Simulation summary

[r²SCAN+rVV10] AlOCl/W₀.₂₅Mo₀.₇₅Se₂ heterobilayer: adhesion energy = 12.8 meV/Å², interlayer distance = 3.48 angstrom, interface dipole barrier = -0.105 eV